Computed values

1. MnPd2Ga intermetallic in P4/mmm, #123, neutral vacant manganese site (Va_Mn), 32-atom cell: GGA-PBEsol mean outward displacement of first-shell atoms from the defect site -0.034 angstrom, maximum host-atom displacement 0.092 angstrom
2. Ta4WRu3 in I4/mmm, neutral Ru vacancy (14-fold site), 32-atom cell: r²SCAN mean outward displacement of first-shell atoms from the defect site -0.036 angstrom, maximum host-atom displacement 0.066 angstrom
3. Ca2Pd3Ga intermetallic in R-3m, #166, neutral vacant gallium site (Va_Ga), 24-atom cell: r²SCAN mean outward displacement of first-shell atoms from the defect site 0.036 angstrom, maximum host-atom displacement 0.086 angstrom
4. In2GaAlAs4 in R3m, neutral Al-on-In antisite (site 1 of 2), 32-atom cell: r²SCAN mean outward displacement of first-shell atoms from the defect site -0.129 angstrom, maximum host-atom displacement 0.141 angstrom
5. magnesium zirconium nitride MgZr6N in P-1, #2, neutral vacant zirconium site (Va_Zr) (14-fold site), 24-atom cell: r²SCAN mean outward displacement of first-shell atoms from the defect site 0.063 angstrom, maximum host-atom displacement 0.751 angstrom
6. calcium copper aluminum germanide Ca2Cu4AlGe3 in P-4m2, #115, neutral vacant germanium site (Va_Ge) (5-fold site), 30-atom cell: r²SCAN mean outward displacement of first-shell atoms from the defect site 0.017 angstrom, maximum host-atom displacement 0.180 angstrom
7. YAu2Al3 in P6/mmm, neutral Al vacancy, 54-atom cell: r²SCAN mean outward displacement of first-shell atoms from the defect site -0.112 angstrom, maximum host-atom displacement 0.170 angstrom
8. TiFeNiAl intermetallic in F-43m, #216, neutral vacant nickel site (Va_Ni), 32-atom cell: r²SCAN mean outward displacement of first-shell atoms from the defect site -0.093 angstrom, maximum host-atom displacement 0.173 angstrom
9. NaBa3IrO6 in R-3c, neutral Ba vacancy, 44-atom cell: r²SCAN mean outward displacement of first-shell atoms from the defect site 0.122 angstrom, maximum host-atom displacement 0.173 angstrom
10. strontium magnesium phosphide Sr3MgP in Pm-3m, #221, neutral antisite magnesium on the strontium sublattice (Mg_Sr), 40-atom cell: r²SCAN mean outward displacement of first-shell atoms from the defect site -0.296 angstrom, maximum host-atom displacement 0.296 angstrom
11. ordered Hf0.875Zr0.125N in P-1, #2, neutral vacant hafnium site (Va_Hf) (site 4 of 4), 32-atom cell: r²SCAN mean outward displacement of first-shell atoms from the defect site 0.094 angstrom, maximum host-atom displacement 0.123 angstrom
12. Li2RaGeSe4 in I-42m, neutral Se vacancy, 32-atom cell: r²SCAN mean outward displacement of first-shell atoms from the defect site 0.106 angstrom, maximum host-atom displacement 0.407 angstrom
13. barium cadmium sulfide BaCdS2 in Pnma, #62, neutral vacant sulfur site (Va_S) (6-fold site), 32-atom cell: GGA-PBEsol (remark: doubtful: a label or description may not fit the structure that was computed) mean outward displacement of first-shell atoms from the defect site -0.135 angstrom
14. Ca8 Sb5 Te1 in I-4, #82, neutral vacant antimony site (Va_Sb) (site 2 of 2), 28-atom cell: r²SCAN mean outward displacement of first-shell atoms from the defect site 0.141 angstrom, maximum host-atom displacement 0.228 angstrom
15. Pt5 S5 Se3 Te2 in P3m1, #156, neutral vacant tellurium site (Va_Te) (site 2 of 2), 45-atom cell: r2SCAN+D3(BJ) mean outward displacement of first-shell atoms from the defect site -0.075 angstrom, maximum host-atom displacement 0.127 angstrom
16. LaPd7 intermetallic in Fm-3m, #225, neutral vacant lanthanum site (Va_La), 32-atom cell: r²SCAN mean outward displacement of first-shell atoms from the defect site -0.125 angstrom, maximum host-atom displacement 0.125 angstrom